Formula, System, Method, Remark, s-channel spin population in the atom's projector augmented-wave sphere [electrons], α minus β p-electron population in the atom's PAW sphere [electrons], d contribution to the atomic spin moment inside the PAW sphere [electrons]
underdense amorphous InGaZnO₄ of density 5.53 g/cm³, "In atom (neighbours O at 2.01, 2.11, 2.16, 2.17 and 2.22 Å; nearest metal Ga at 2.93 Å; 5.87 Å from the defect) at an O vacancy holding one H (charge 0; as H on metal; the missing O was bonded to 1 In, 1 Ga and 1 Zn; nearest metals Ga at 1.7 Å, Zn at 2.2 Å, In at 2.3 Å, Ga at 2.8 Å and Ga at 3.3 Å)", HSE06 on r2SCAN geometries, a learned potential made the glass; it may ionize in a larger cell; this form is never the stable one in HSE06, 0.006, 0.002, 0.001